Calculated properties

Calculations on the (100) surface of Mn2Pd3Au6 (C2/m) (8.6 Å film) with optPBE-vdW yield a magnetic moment of 0.82 Bohr magnetons per atom. With DFT (PBEsol), we obtain for Au$_2$Ti (No. 139) a magnetic moment of 0.09 Bohr magnetons per atom. Calculations on the CrSrBaO$_4$(0 1 0) surface (No. 11) (film 11.5 angstroms in thickness) with r²SCAN+rVV10 yield a magnetic moment of 0.29 Bohr magnetons per atom. Calculations on the (100) surface of CoAg3Cu2 (C2/m) (12.3 Å film) with hybrid DFT (HSE06) yield a magnetic moment of 0.32 Bohr magnetons per atom. Calculations on a (110) thin film of Ni$_4$PtFeMn$_4$ (around 9 Å in thickness, indices relative to the ordered structure's axes, outermost Mn exchanged for Co) with hybrid DFT (HSE06) yield a magnetic moment of 2.18 Bohr magnetons per atom. Calculations on orthorhombic W2Mo2RuRhCo10 (Imm2) with DFT (PBEsol) yield a magnetic moment of 0.14 Bohr magnetons per atom. With DFT (r2SCAN), we obtain for Co$_3$Fe (No. 221) a magnetic moment of 2.03 Bohr magnetons per atom. Calculations on Sm$_2$CN$_2$O$_2$ (No. 164) with hybrid DFT (HSE06) yield a magnetic moment of 1.43 Bohr magnetons per atom. With mBEEF, we obtain for the (110) surface of L10 FeNi (P4/mmm) (7.0 Å film) a magnetic moment of 1.84 Bohr magnetons per atom. With DFT (r2SCAN), we obtain for the NiY$_2$BaO$_5$(1 0 0) surface (No. 71) (film 3.7 angstroms in thickness) (remark: not the ground state) a magnetic moment of 0.22 Bohr magnetons per atom. Calculations on Lu5ScIrO12 (P1) with DFT (r2SCAN) yield a magnetic moment of 0.16 Bohr magnetons per atom. Calculations on Cu$_3$Pt$_3$Co (No. 160) with DFT (LDA) yield a magnetic moment of 0.23 Bohr magnetons per atom. With DFT (r2SCAN), we obtain for Sn$_4$In$_4$RuMn$_3$ (No. 75) a magnetic moment of 0.75 Bohr magnetons per atom. Calculations on the CrHf$_2$N$_3$(0 0 1) surface (No. 139) (film 13.1 angstroms in thickness) with DFT (r2SCAN) yield a magnetic moment of 0.48 Bohr magnetons per atom. Calculations on the (100) surface of HfCrSi (Pnma) (13.3 Å film) with vdW-DF2 yield a magnetic moment of 0.26 Bohr magnetons per atom. With PBEsol+U, we obtain for the U$_3$O$_8$(1 0 0) surface (No. 65) (film 10.4 angstroms in thickness) a magnetic moment of 0.18 Bohr magnetons per atom. Calculations on the (10-10) surface of Y2RuFe3 (P63/mmc) (13.1 Å film) with DFT (r2SCAN) yield a magnetic moment of 1.23 Bohr magnetons per atom. Calculations on the (11-20) surface of SrRuFeO6 (P312) (7.6 Å film) with r²SCAN+rVV10 yield a magnetic moment of 0.44 Bohr magnetons per atom. With r²SCAN+rVV10, we obtain for the (100) surface of Fe6Ga2Al (C2/m) (5.9 Å film) a magnetic moment of 1.77 Bohr magnetons per atom. Calculations on the PtMnGe(11$\bar{2}$0) surface (No. 187) (film 8.5 angstroms in thickness) with hybrid DFT (HSE06) yield a magnetic moment of 1.43 Bohr magnetons per atom. Calculations on CrPO5 (P4/n) with DFT (r2SCAN) yield a magnetic moment of 0.14 Bohr magnetons per atom. Calculations on Cr2Co3Ni3S8 (F222) with DFT (PBEsol) yield a magnetic moment of 0.21 Bohr magnetons per atom. With hybrid DFT (HSE06), we obtain for the Pd$_8$Fe$_2$Sb(1 0 0) surface (No. 12) (film 13.3 angstroms in thickness) a magnetic moment of 0.75 Bohr magnetons per atom. With DFT (r2SCAN), we obtain for the Ti$_2$TaO$_6$(0 0 1) surface (No. 136) (film 4.5 angstroms in thickness) a magnetic moment of 0.11 Bohr magnetons per atom. Calculations on the (001) surface of CoGeO3 (C2/c) (9.9 Å film) with hybrid DFT (HSE06) yield a magnetic moment of 0.60 Bohr magnetons per atom. Calculations on Ni$_5$FeMnCr (No. 71) with PBEsol+SOC (remark: doubtful) yield a magnetic moment of 0.68 Bohr magnetons per atom. Calculations on the (110) surface of NiAu3 (P4/mmm) (4.1 Å film) with DFT (r2SCAN) yield a magnetic moment of 0.28 Bohr magnetons per atom. With DFT (PBEsol), we obtain for a (100) film of YSc2Sb3 (about 8 Å thick ({110} on the underlying cubic axes), with Er for the outermost Y) a magnetic moment of 0.21 Bohr magnetons per atom. With HSE12s, we obtain for the (010) surface of Ca2CrSbO6 (P21/c) (8.3 Å film) a magnetic moment of 0.17 Bohr magnetons per atom. Calculations on Co$_5$Cr (No. 1) with DFT (PBEsol) (remark: doubtful) yield a magnetic moment of 0.74 Bohr magnetons per atom. Calculations on InRh$_2$Fe (No. 225) with rMS-RPBEl yield a magnetic moment of 1.08 Bohr magnetons per atom. Calculations on the TmNaS$_2$O$_8$(0 1 0) surface (No. 11) (film 10.3 angstroms in thickness) with HISS yield a magnetic moment of 0.17 Bohr magnetons per atom.